Simulation summary

r2SCAN meta-GGA run on 4H-SiC (P63mc), Ti on Si's site next to interstitial O, 4H polytype, charge 0, on the C site with 4 Si at 1.88 to 1.90 Å and the Si site with 4 C at 1.88 to 1.89 Å finished: Bader charge of Si (mean over 2 atoms 2.9 Å from the defect's centre) = 2.73 e, Bader charge of C (one atom 3.3 Å from the defect's centre) = -2.72 e, Bader charge of C (mean over 2 atoms 3.6 Å from the defect's centre) = -2.75 e, Bader charge of Si (mean over 2 atoms 3.7 Å from the defect's centre) = 2.74 e
r2SCAN on r2SCAN+rVV10 geometries run on β-Si3N4 (0001) surface without adsorbates, Si atom (bonded to 3 H and N) of intact adsorbed SiH3(NiPr2), adsorbed at a surface density of 0.67 × 10¹⁴ per cm² (remark: the surface is metastable, as it has a lower form; at best metastable, as a reacted form is lower) finished: Bader charge of Si (ground state) = 2.73 e, Bader charge of Si (with the core hole, counting its charge) = 2.04 e, adsorbate's gain of Bader electrons with the core hole (which overstates the charge transfer) = 0.25
r2SCAN on r2SCAN+rVV10 geometries run on amorphous HfO2 with 6.7 OH per nm², Si atom (in Br3Si; bonded to 3 Br, and to O of the surface) of reacted SiBr4 (split into Br3Si (on O) and Br (on Hf)), coverage 0.84 per nm² (remark: one small patch, and a learned potential made the glass; other products may be lower) finished: Bader charge of Si (ground state) = 2.79 e, Bader charge of Si (with the core hole, counting its charge) = 1.97 e, adsorbate's gain of Bader electrons with the core hole (which overstates the charge transfer) = 0.29
r2SCAN on r2SCAN+rVV10 geometries run on amorphous SiO2 with 4.1 OH per nm², Si atom (in CH4Si; bonded to H and C, and to 2 O of the surface) of the adsorbed product of the step O-H* + O-SiH2Me* → (O)2SiHMe* + H2 (earlier: SiH3Me binds at O-H and loses H as H2), coverage 0.69 per nm² (remark: one small patch, and a learned potential made the glass; the surface is metastable, as it has a lower form; the product may have lower forms) finished: Bader charge of Si (ground state) = 2.99 e, Bader charge of Si (with the core hole, counting its charge) = 2.58 e, adsorbate's gain of Bader electrons with the core hole (which overstates the charge transfer) = 0.40
r2SCAN on r2SCAN+rVV10 geometries run on clean Si(111)-(2×2) adatom–rest-atom surface, surface Si atom (bonded to 3 Si, and to In of the adsorbate; 1.1 Å below the adsorbate-free surface's top heavy atom) beside reacted InMe3 (split into CH3In (on Si) and 2 × CH3 (on Si)), adsorbed at a surface density of 0.65 × 10¹⁴ per cm² (remark: the real surface's full reconstruction is left out; other products may be lower) finished: Bader charge of Si (ground state) = -0.05 e, Bader charge of Si (with the core hole, counting its charge) = -1.31 e